Calculated properties

[r2SCAN] Zn4Ba3Ge4 in Immm, no. 71: mean ε2 over 800–2500 nm (interband only, no Drude term) = 15
[r²SCAN+rVV10 shifted to the HSE06 gap] Np3CeRb4S8 in R-3m, no. 166: index of refraction at 589 nm for light polarized perpendicular to the c-axis = 2.91, refractive index nc at 589 nm = 2.20
[r2SCAN] BaSrGe in Pnma: average electron effective mass = 0.19 mₑ
[HSE06] RbFeC2O6 in R-3, no. 148: calculated minimum direct band gap = 3.63 eV